Within DFT (r2SCAN), CaMoO3 (space group Pnma) is found to have a largest atom-resolved magnetic moment of 0.86 μB, a magnetization of 0.00 T, a magnitude of the spin polarisation P at the Fermi energy of 0.00 % and an energy by which FM order is favored over the best competing order of -90 meV per magnetic atom.

Within r2SCAN+rVV10, with independent particles, MgSnSb<sub>2</sub> (space group I4<sub>1</sub>/amd) is found to have an extinction coefficient k of the film at 193 nm of 2.21 and a real part of the film's complex refractive index at 193 nm of 0.92.

TiSnSb (space group Fddd) was studied in DFT (r2SCAN), where its mean interband contribution to Im ε between 800 and 2500 nm equals 38.0, its mean absorption cross section per unit volume of a small sphere in water at wavelengths from 700 to 1350 nm equals 4.4 μm² per μm³ and its mean absorption cross section per unit volume of a small sphere in water at wavelengths from 400 to 700 nm equals 10.3 μm² per μm³.

Y<sub>3</sub>GaS<sub>6</sub> (space group Cmc2<sub>1</sub>) (temperature: 900, carriers: electrons, doping: 19) was studied in strained cells' stresses (r2SCAN+rVV10), where its longitudinal modulus used as AMSET input equals 117 GPa.

Within DFT (r2SCAN), Sc<sub>3</sub>Te<sub>2</sub>Se<sub>2</sub> (space group C2/m) is found to have an atomic volume of 26 Å³/atom.

Within DFT (r2SCAN), Cu<sub>2</sub>ZnSnTe<sub>3</sub>Se (space group P1) (carriers: holes, per-atom: 0.05) is found to have a r2SCAN-calculated critical temperature for superconductivity at a hole doping level of 0.05 per atom of 0.0 K, an anisotropic T<sub>c</sub> at a doping of 0.05 holes per atom (r2SCAN) of 0.0 K, a r2SCAN electron-phonon coupling constant λ at a doping of 0.05 holes per atom of 0.128 and an Allen–Dynes log-average phonon frequency (0.05 holes/atom, r2SCAN) of 9.3 meV.

LaMg8Al4 (space group I4/mmm) was studied in DFT (r2SCAN), where its elastic shear modulus equals 36 GPa and its Young's modulus of elasticity equals 88 GPa.

Within DFT (r2SCAN), La4GaSi3 (space group Pmm2) is found to have a largest atom-resolved magnetic moment of 0.18 μB, a magnetization of 0.00 T and a magnitude of the spin polarisation P at the Fermi energy of 0.00 %.